Simulation summary

Formula & Space group & System & Functional & Remark & Highest optical phonon frequency at Γ [cm-1] \\
\hline
tantalum dioxide & I4$_1$/a, #88 & shear strain of +4.5% between the [110] and [001] directions & DFT-r2SCAN & without LO-TO splitting & 794 \\